We ran r2SCAN+rVV10 on the reaction O-Ti(OEt)3* + H2O → O-Ti(OH)(OEt)2* + EtOH (co-reactant's ligand exchange; following O-H* + Ti(OEt)4 → O-Ti(OEt)3* + EtOH; the grafted Ti is bonded to one O of the surface) on SiO₂(101) (α-cristobalite, 4.9 single silanols/nm²) (1.63 nm² supercell) (remark: not checked against measurements) and found that its ΔE_ads of the pre-reaction complex (negative when bound) is -0.73 eV, its E_rxn (non-interacting reactants to non-interacting products) is 0.32 eV, its reaction energy from separated reactants to separated products at the most favorable site found is 0.20 eV, its pre-desorption reaction energy E_rxn (vs. separated reactants) is -0.69 eV and its energy required to desorb the gaseous product is 1.01 eV.

We ran HSE06-D3(BJ)//r2SCAN+rVV10 on the reaction N-H* + WF6 → N-WF5* + HF (first ligand exchange) on β-Si3N4(10-10) with 4.5 NH2 and 4.5 NH per nm² (1.32 nm² cell) (remark: not checked against measurements; includes a rearrangement of the surface; other bonds change too) and found that its ΔE_ads of the pre-reaction complex (negative when bound) is -1.24 eV.

When the etch step (*Ge)(*Si)GeF2 + HF(g) → (*Ge)GeF3 + *SiH (HF breaking the Ge-Si back bond; once the site has reacted with 1 F2) on Si₀.₅Ge₀.₅(100)-2×1 with one F saturating the dangling bond of each dimer atom (Ge with initial-state bonds to F at 1.72 and 1.78 Å, to Si at 2.40 Å and to Ge at 2.43 Å, 2.40 Å bond cleaving, in a 1.22 nm² cell) is calculated with HSE06-D3(BJ)//r2SCAN+rVV10 with a ωB97M-V cluster correction (remark: not checked against measurements; one random arrangement of the alloy), the ΔE_ads prior to reaction (< 0 when bound) is -0.47 eV and the energy change on forming the product from the separated reactants is -0.21 eV.

We ran HSE06-D3(BJ)//r2SCAN+rVV10 on the reaction In(CH3)3(g) → In(CH3)2* + CH3* (dissociative adsorption; In(CH3)2 goes to the Ge rest atom and CH3 to the Ge adatom) at an adatom and the nearest rest atom (bare Ge and bare Ge) on bare Ge(111)-(2×2) surface with adatoms (1.66 nm² surface cell) (remark: not checked against measurements) and found that its adsorption energy of the reactant before it reacts (negative values mean binding) is -1.07 eV and its E(product) − E(separated reactants) is -2.01 eV.

When the etch step (*Si)SiF3 + H2O(g) → *SiH + SiF3(OH)(g) (H2O breaking the last Si-Si back bond; once the site has reacted with 2 F2) on slab of Si(110) whose top-layer atoms are each capped with one F (1.25 nm² surface cell) is calculated with rev-vdW-DF2//r2SCAN+rVV10 (remark: not checked against measurements), the ΔE_ads prior to reaction (< 0 when bound) is -0.20 eV.

When the reaction Ga(C2H5)3(g) + H* → Ga(C2H5)2* + C2H6(g) (exchange with a surface group; the molecule's C atom bonds to the surface group's H atom, and the rest of the molecule stays on the surface) at a surface N adatom on N-adatom 2×2 surface of AlN(0001), covered with H (1.00 nm² surface cell) is calculated with r2SCAN+rVV10 (remark: not checked against measurements), the adsorption energy of the reactant before it reacts (negative values mean binding) is -1.21 eV, the reaction energy with both reactants and products at infinite separation is -1.24 eV, the pre-desorption reaction energy, from separated reactants to adsorbed products is -1.62 eV and the ΔE_des of the gaseous product is 0.38 eV.

We ran ωB97M-V//r2SCAN+rVV10 on the reaction O-H* + Sb(NMe2)3 → O-Sb(NMe2)2* + HNMe2 (first ligand exchange) on hydroxylated α-Al₂O₃(0001) with 15.3 bridging OH/nm² (1.37 nm² surface cell) (remark: not checked against measurements) and found that its adsorption energy of the reactant before it reacts (negative values mean binding) is -0.95 eV, its reaction energy with both reactants and products at infinite separation is -1.01 eV, its reaction energy at the most stable site found, from separated reactants to separated products is -1.15 eV and its pre-desorption reaction energy, from separated reactants to adsorbed products is -0.53 eV.

When the etch step XeF2(g) → F (on 1 Pt) + XeF (on 1 Pt) (XeF2 breaking its Xe-F bond) on (111)-oriented platinum with a clean surface (1.07 nm² surface cell) is calculated with RPBE//r2SCAN+rVV10 (remark: not checked against measurements; its electronic state is in doubt), the ΔE_ads before reaction (negative if bound) is 0.24 eV and the energy of the product relative to the separated reactants is -0.44 eV.